Simulation summary

[PBEsol, with HSE06's band energies] InSiTe3 in P-31m, carriers: electrons: electron mobility from full matrix elements, along the best axis = 130 cm²/(V s), electron mobility in the basal plane, where the crystal is tetragonal, trigonal or hexagonal = 110 cm²/(V s), electron mobility along c, where the crystal is tetragonal, trigonal or hexagonal = 130 cm²/(V s), weighted electron mobility, the mobility times the density-of-states mass to the power 3/2 = 120 cm²/(V s), momentum relaxation time of electrons = 25 fs, size of the Seebeck coefficient with 10¹⁸ electrons per cm³, by that model = 470 μV/K
[PBEsol, with HSE06's band energies] PdP2 in C2/c, carriers: electrons: electron mobility from full matrix elements, along the best axis = 2900 cm²/(V s), weighted electron mobility, the mobility times the density-of-states mass to the power 3/2 = 560 cm²/(V s), momentum relaxation time of electrons = 180 fs, size of the Seebeck coefficient with 10¹⁸ electrons per cm³, by that model = 360 μV/K, acoustic phonons' share of the electrons' resistance, to the nearest 5% = 30 %, electrons' density-of-states mass on HSE06's bands = 0.55 mₑ